Computed values

| Compound | Space group | Functional | Result |
|---|---|---|---|
| Pd3Ag4Au | Immm | DFT-r2SCAN | mean imaginary part of the interband dielectric function from 800 to 2500 nm 24 |
| Rb2SrP2O6 | C2/m | DFT-r2SCAN | electron DOS mass m_de 0.62 m_e; N_c at 300 K 1.2e+19 per cm³; ΔE to next CB 1.03 eV; effective hole mass 1.6 m_e; m_h* (DOS) 1.7 m_e; effective density of states at the valence band edge at 300 K 5.8e+19 per cm³ |
| NbCrMnAl | F-43m | DFT-r2SCAN | C_abs/V of a small sphere in water (400–700 nm) 7.7 μm²/μm³; C_abs/V of a small sphere in water (700–1350 nm) 2.6 μm²/μm³ |
| Mg3Rh2Zn4 | C2/m | DFT-r2SCAN | CIELAB lightness L* 77; color coordinate a* 2; CIELAB b* 0.00; C* 2 |
| Rb2ScInBr6 | R-3 | r2SCAN+rVV10 | electron DOS mass m_de 3.2 m_e; N_c at 300 K 1.4e+20 per cm³; ΔE to next CB 0.09 eV; effective hole mass 1.1 m_e; m_h* (DOS) 2.3 m_e; effective density of states at the valence band edge at 300 K 8.8e+19 per cm³ |
| hilgardite-3A (Ca2B5O9Cl·H2O) | - | DFT-HSE06 | calculated energy gap 7.1 eV |
| Sc2Pt4InAl | P-3m1 | DFT-r2SCAN | Fermi-level density of states 0.59 per eV per atom |
| Y3Ni4Ga4 | Immm | DFT-r2SCAN | mean Bader basin volume V_Bader of Y 15.6 Å3; mean Bader basin volume V_Bader of Ni 18.3 Å3; mean Bader basin volume V_Bader of Ga 18.2 Å3 |
| rhenium ditelluride | P-1 | r2SCAN+rVV10 | stiffness coefficient c11 177 GPa; stiffness coefficient c12 36.2 GPa; stiffness coefficient c13 12.6 GPa; stiffness coefficient c22 182 GPa; stiffness coefficient c23 12.6 GPa; stiffness coefficient c33 35.6 GPa |
| NaLi3Ce2Se6 | C2/m | r2SCAN shifted to the HSE06 gap | refractive index at 3° from [001] at a wavelength of 589 nm 3.11; index of refraction for b-polarized light (589 nm) 3.17; refractive index at 589 nm for light polarized almost perpendicular to the bc plane 3.50 |
| FeSnOS | P4/nmm | DFT-r2SCAN | shear modulus μ 35.5 GPa; tensile modulus 89.1 GPa; Poisson's ratio 0.26; theoretical density 5.29 g/cm^3; modulus of hydrostatic compression 42.7 GPa; universal anisotropy index A^U 3.3 |
| CsKLiH3 | P2_1/m | DFT-r2SCAN | hole mass along an axis tilted 17° from [10−1] 2.9 m_e; effective mass of holes in the b direction 3.2 m_e; hole mass along an axis tilted 19° from [101] 14 m_e |
| Y2Zn15Al2 | R-3m | DFT-r2SCAN | plasma frequency ω_p 4.17 eV; rms band velocity at the Fermi level 7.57 ×10⁵ m/s; product of resistivity and mean free path 22.7 ×10⁻¹⁶ Ω m²; lowest plasma frequency ω_p 3.96 eV; plasma frequency along the direction where it is highest 4.55 eV; ρλ product along the best axis 19.8 ×10⁻¹⁶ Ω m² |
| Ag6AuBi | P4/mmm | DFT-r2SCAN | spectral reflectance R(λ) at 450 nm 60 %; spectral reflectance R(λ) at 550 nm 70 %; spectral reflectance R(λ) at 633 nm 76 %; spectral reflectance R(λ) at 650 nm 77 % |
| Tl2BaMoCl8 | P2/m | r2SCAN+U+rVV10 shifted to the HSE06 gap | calculated absorption edge offset above E_g 0.17 eV; direct absorption edge (α = 10 μm⁻¹) 1.58 eV; 589 nm absorption coefficient due to k-conserving transitions 5.8 per μm; limiting efficiency of a 0.5-micrometre-thick solar cell based on the direct absorption spectrum 27.5 % |
| Ca6Sb3As | P21/c | r2SCAN+rVV10 | B/G 2.44; longitudinal wave speed c_L 4.02 km/s; shear-wave speed c_s 2.07 km/s; Debye sound velocity v_D 2.32 km/s; Debye characteristic temperature 215 K; κ_L,min 0.44 W/m-K |